Simulation summary

With LDA, we obtain for Pt2PdSrO6 (Cmmm, No. 65) a formation energy from the elements of -1.4 eV atom⁻¹.
With mBJ, we obtain for Hf2N2Se (P6_3/mmc, No. 194) (ε_biax = +0.8% in the (0001) plane) an electron effective mass m* of 0.46 m_0.
With LDA, we obtain for V5Si (Cmmm, No. 65) (ε_biax = +2% in the (001) plane) an electronic density of states near the Fermi level (within about 0.2 eV) of 0.989 states/eV per atom.
Calculations on Al2Ir2Mg (Pmmn, No. 59) with r²SCAN+rVV10+SOC yield an average volume per atom of 16 Å³/atom.
With BEEF-vdW, we obtain for Nb2PdS6 (C2/m, No. 12) (biaxially strained by +2.4% in the (010) plane, cell otherwise fixed) an electronic density of states near the Fermi level (within about 0.2 eV) of 0.167 states/eV per atom.
With r2SCAN, we obtain for In4NSb3 (R3m) (at 6 GPa) a volumetric change of -9.576 %.
Calculations on MgCdCu2Te4 (I-4m2) with MACE-MPA-0 (machine-learned potential) yield an average volume per atom of 25 Å³/atom.
Calculations on SnZrPb2O6 (Pmm2, No. 25) (ε_biax = +2% in the (001) plane) with PBEsol yield an electron effective mass m* of 0.36 m_0.
With PET-OMat-S (machine-learned potential), we obtain for Fe3Mn (P2/m, No. 10) a lowest zone-centre optic mode frequency (negative when imaginary) of 158.3 cm-1.
With PBEsol, we obtain for RuAc2NaSe6 (Fm-3m, No. 225) (remark: not the ground state) a formation energy from the elements of -0.9 eV atom⁻¹.
Calculations on ordered InGaTe1.5Se1.5 (Cm, No. 8) with GW (G0W0 from r²SCAN) yield a theoretical min. direct gap of 1.171 eV.
Calculations on Cu2Mg2CsAs3 (Pmmm, No. 47) (external pressure of 1 GPa) with AM05 yield an electronic density of states near the Fermi level (within about 0.2 eV) of 0.475 states/eV per atom.
Calculations on Sn2GeSe6 (R-3, No. 148) with optPBE-vdW (remark: doubtful: the gap is so narrow that the bands may be inverted) yield a harmonic average of the effective mass of holes over crystal directions of 0.417 m_0.
With HSE06, we obtain for monoclinic NaHO a theoretical min. direct gap of 4.615 eV, a Hill-averaged shear modulus GH of 15.44 GPa, a modulus of elasticity (Hill average) of 36.95 GPa, an isotropic Poisson ratio (VRH) of 0.197, a longitudinal wave speed cL in a polycrystal of 4.513 km s⁻¹ and an aggregate shear-wave velocity VS of 2.774 km s⁻¹.
With PBEsol, we obtain for CrInTe4 (P2/m) (-4.5% uniaxial strain along [010], other dimensions held) an electronic density of states near the Fermi level (within about 0.4 eV) of 0.517 states/eV per atom, a max. atomic spin moment ms of 2.460 μB and a uniaxial tensile stress (negative in compression) of -2.865 GPa.
Calculations on W2Ta3CN4 (P3m1, No. 156) with r²SCAN+SOC yield an average volume per atom of 11 Å³/atom.
In the lab, Fe0.5Ni0.5 (alloy, Fm-3m) shows an ordered moment of 2.6 μB (for Fe, neutron diffraction and magnetometry). With HISS, we obtain for NiFe (P42/mmc) (started as Pmmm) an electronic density of states near the Fermi level (within about 0.2 eV) of 0.272 states/eV per atom, a spin polarisation near the Fermi level of -43.16 % and a max. atomic spin moment ms of 3.380 μB.
Calculations on MgBaO2 (P4/nmm, No. 129) with LDA (remark: doubtful) yield a harmonic average of the effective mass of holes over crystal directions of 1.359 m_0.
Calculations on C10H18Br2N4S2Sn (P-1, No. 2) with GAM yield a theoretical energy gap of 3.6 eV.
Calculations on PtNb (P4/nmm, No. 129) (keeping the NbCu lattice) with PBEsol yield an electronic density of states near the Fermi level (within about 0.2 eV) of 0.622 states/eV per atom, a Hill-averaged shear modulus GH of 80.78 GPa, a modulus of elasticity (Hill average) of 225.5 GPa, an elastic stiffness constant C11 of 410.5 GPa, an elastic stiffness constant C12 of 393.0 GPa and an elastic stiffness constant C13 of 265.4 GPa.
Calculations on D0a Ni3Nb (strained +1.5% in shear between [010] and [100]) with MACE-MPA-0 (machine-learned potential) yield a total energy per atom referenced to zero strain of 0.697 meV/atom and a shear stress τ of 1.194 GPa.
With r2SCAN, we obtain for PbMnSc (P4/nmm, No. 129) (remark: doubtful) an average volume per atom of 22 Å³/atom.
Calculations on DyCuNiGe2 (I-4m2) (-1.5% uniaxial strain along [100]) with PBEsol yield a c lattice constant of 10.06 Å, a D_calc of 8.968 g/cm^3, a ⟨dNN⟩ of 2.502 Å, a minimum first-shell coordination distance d_min of Dy of 3.072 Å, a longest Dy bond length in the first coordination shell of 3.232 Å and a ⟨ε⊥⟩ of 0.416 %.
Calculations on TlAgRb2F6 (C2/m, No. 12) with PET-OMAD-S (machine-learned potential) yield an average volume per atom of 18 Å³/atom.
With HSE06, we obtain for Ru4CoAu4 (I4/mmm) (-1.2% biaxial strain in the (100) plane) (remark: doubtful) an average volume per atom of 15 Å³/atom.
With r2SCAN, we obtain for CrPd5Cu2 (I4/mmm) (on the lattice of CrNi5Cu2) an electronic density of states near the Fermi level (within about 0.2 eV) of 0.571 states/eV per atom, a spin polarisation near the Fermi level of 25.99 %, a Hill-averaged shear modulus GH of 155.3 GPa, a modulus of elasticity (Hill average) of 424.5 GPa, an elastic stiffness constant C11 of 664.6 GPa and an elastic stiffness constant C12 of 495.3 GPa.
Calculations on CaTiH4 (R-3m) (on the lattice of SrTiH4) with r2SCAN yield an electronic density of states near the Fermi level (within about 0.2 eV) of 0.335 states/eV per atom, a Hill-averaged shear modulus GH of 43.53 GPa, a modulus of elasticity (Hill average) of 100.6 GPa, an elastic stiffness constant C11 of 99.69 GPa, an elastic stiffness constant C12 of 28.11 GPa and an elastic stiffness constant C13 of 15.73 GPa.
With PBEsol, we obtain for Ni2Au3Ca (P6/mmm, No. 191) a lowest zone-centre optic mode frequency (negative when imaginary) of 41.28 cm-1.
With r²SCAN+D3(BJ), we obtain for TaTiZr2S8 (P-3m1, No. 164) a D_calc of 4.422 g/cm^3, a ⟨dNN⟩ of 2.503 Å, a unit-cell parameter a of 3.531 Å, a c lattice constant of 23.23 Å and an average of the 6 shortest interatomic distances from the Ta site of 2.498 Å.
Calculations on VTlN2 (Fd-3m, No. 227) with B3LYP yield an isotropic Poisson ratio (VRH) of 0.379, a longitudinal wave speed cL in a polycrystal of 4.861 km s⁻¹, an aggregate shear-wave velocity VS of 2.147 km s⁻¹ and a ΘD (elastic) of 276.8 K.
Calculations on Ni9Co2Mn (I4/mmm, No. 139) (I4/mmm chemical order, 56% hetero-pairs) with r2SCAN yield an electronic density of states near the Fermi level (within about 0.4 eV) of 0.863 states/eV per atom, a spin polarisation near the Fermi level of -67.95 %, a max. atomic spin moment ms of 3.633 μB and an energy per atom referenced to the P4/mmm atomic arrangement of -1.656 meV/atom.
Calculations on Co8Fe (I4/mmm, No. 139) (uniaxial strain ∥ [110]: +2%) with PBEsol yield an electronic density of states near the Fermi level (within about 0.2 eV) of 1.056 states/eV per atom, a spin polarisation near the Fermi level of -69.18 %, a max. atomic spin moment ms of 2.587 μB, a total energy per atom referenced to zero strain of 2.607 meV/atom and a uniaxial tensile stress (negative in compression) of 3.823 GPa.